Calculated properties

| Crystal | Theory | Remark | Result |
|---|---|---|---|
| interface between W(110) and Sn-terminated CaSnO$_{3}$(010) | r2SCAN+rVV10 | the interface didn't stay intact; this method failed its lab check | ideal work of separation 3.23 J/m²; adhesion work (no more than twice the surface energy of the metal) 3.23 J/m²; Young's contact angle 100 ° |
| ZnAl$_{2}$Se$_{4}$(100)/CsPbF$_{3}$(100) | r2SCAN+rVV10 | - | ideal work of separation 0.15 J/m²; minimum atom–atom distance between film and substrate 3.03 Å; interfacial dipole 0.21 eV |
| SrGd$_{2}$O$_{4}$(100)/HfSiO$_{4}$(100) | r2SCAN+rVV10 | - | ideal work of separation 1.14 J/m²; minimum atom–atom distance between film and substrate 2.10 Å; interfacial dipole -3.02 eV |
| P4/nmm BiOBr(001) on I4mm BaSrTi2O6(110) [perovskite (100)] | r2SCAN+rVV10 | - | ideal work of separation 0.47 J/m²; minimum atom–atom distance between film and substrate 2.89 Å; interfacial dipole -0.75 eV |
| LuS(100)/Ni$_{3}$B(011) | r2SCAN+rVV10 | - | ideal work of separation 2.92 J/m²; minimum atom–atom distance between film and substrate 2.41 Å; junction contact potential -2.35 eV |
| TiSi$_{2}$(010) (Cmcm)/CaS(100) | r2SCAN+rVV10 | this method failed a lab check: work of separation | ideal work of separation 0.87 J/m² |
| Cu$_{3}$Sn(100)/Mg$_{2}$PN$_{3}$(100) | r2SCAN+rVV10 | this method failed a lab check: work of separation | ideal work of separation 1.21 J/m² |
| FePt(101)/Ir(111) | r2SCAN+rVV10 | - | ideal work of separation 4.95 J/m²; minimum atom–atom distance between film and substrate 2.67 Å; junction contact potential -0.84 eV |
| YH$_{2}$(110)/WO$_{3}$(001) | r2SCAN+rVV10 | this method failed a lab check: work of separation | ideal work of separation 2.55 J/m² |
| Ru(10$\bar{1}$0)/BPO$_{4}$(100) | r2SCAN+rVV10 | this method failed a lab check: work of separation | ideal work of separation 0.48 J/m² |
| interface between Sn(100) and CaWO$_{4}$(001) | r2SCAN+rVV10 | this method failed a lab check: a work of adhesion's change between two substrates | ideal work of separation 0.34 J/m²; adhesion work (no more than twice the surface energy of the metal) 0.34 J/m²; Young's contact angle 115 ° |
| interface between Ir(111) and Pd$_{2}$Si(10$\bar{1}$1) | r2SCAN+rVV10 | - | ideal work of separation 3.40 J/m²; adhesion work (no more than twice the surface energy of the metal) 3.40 J/m²; Young's contact angle 80 °; vertical distance across the interface 1.73 Å |
| interface between Sb(0001) and B-terminated ScB$_{2}$(0001) | r2SCAN+rVV10 | - | ideal work of separation 1.53 J/m²; Young's contact angle 0 °; vertical distance across the interface 2.05 Å |
| interface between AgMg(110) and LaScO$_{3}$(100) | r2SCAN+rVV10 | this method failed a lab check: a work of adhesion's change between two substrates | ideal work of separation 1.18 J/m²; adhesion work (no more than twice the surface energy of the metal) 1.18 J/m²; Young's contact angle 85 ° |
| MnIr(110)/Zr$_{5}$Ge$_{3}$(0001) | r2SCAN+rVV10 | - | ideal work of separation 4.03 J/m²; minimum atom–atom distance between film and substrate 2.44 Å; junction contact potential 0.78 eV |
| NiSb(10$\bar{1}$0)/SnO(001) | r2SCAN+rVV10 | this method failed a lab check: work of separation | ideal work of separation 0.36 J/m² |